{"compound": "orthorhombic GaSBr", "space_group": "No. 59", "system": "2D sheet, 2 monolayers", "method": "LDA", "cleavage energy [J/m^2]": 0.27}
{"compound": "tetragonal cadmium chloride (CdCl2)", "space_group": "No. 115", "system": "2D sheet, 3 monolayers", "method": "PBE+D3(BJ)", "remark": "doubtful: the cell may not be fully relaxed", "cleavage energy [J/m^2]": 0.19}
{"compound": "hexagonal niobium selenide (NbSe2)", "space_group": "No. 194", "system": "2D sheet, 2 monolayers", "method": "PBE+D3(BJ)", "cleavage energy [J/m^2]": 0.58}
{"compound": "rhombohedral Sb2Se2Te", "space_group": "No. 166", "system": "2D sheet, 2 monolayers", "method": "PBE+D3(BJ)", "cleavage energy [J/m^2]": 0.43}
{"compound": "orthorhombic Ge2PBr", "space_group": "No. 31", "system": "2D sheet, layer number N = 1", "method": "LDA", "cleavage energy [J/m^2]": 0.19}
{"compound": "H2CrO2", "space_group": "Cmc21", "system": "sheet, 2 layers", "method": "rVV10", "remark": "not the ground state", "cleavage energy [J/m^2]": 0.87}
{"compound": "monoclinic HfZrS2Se2", "space_group": "No. 8", "system": "2D sheet, 2 monolayers", "method": "SevenNet-l3i5+D3(BJ) (machine-learned potential)", "cleavage energy [J/m^2]": 0.44}
{"compound": "rhombohedral Bi2Se3", "space_group": "R-3m", "system": "sheet, 1 layer", "method": "SevenNet-l3i5+D3(BJ) (machine-learned potential)", "cleavage energy [J/m^2]": 0.39}
{"compound": "3R-MoSe2", "system": "2D sheet, 4 monolayers", "method": "PBE+D3(BJ)", "cleavage energy [J/m^2]": 0.58}
{"compound": "rhombohedral C", "space_group": "No. 166", "system": "2D sheet, 2 monolayers", "method": "rVV10", "remark": "doubtful: the cell's symmetry or starting geometry may have kept it from a lower structure", "cleavage energy [J/m^2]": 0.45}
{"compound": "monoclinic niobium tungsten sulfide (NbWS4)", "space_group": "No. 8", "system": "2D sheet, 2 monolayers", "method": "PBE+D3(BJ)", "cleavage energy [J/m^2]": 0.62}
{"compound": "monoclinic In4Te2SeS", "space_group": "No. 6", "system": "2D sheet, layer number N = 1", "method": "PBE+D3(BJ)", "cleavage energy [J/m^2]": 0.30}